Simulation summary

crystal & symmetry & system & theory & density of states within about 0.4 eV of the Fermi level [states/eV per atom] \\
\hline
Co4PtAl5 & P4/mmm, #123 & neutral Al vacancy (site 1 of 3), 40-atom cell & PBEsol & 0.489 \\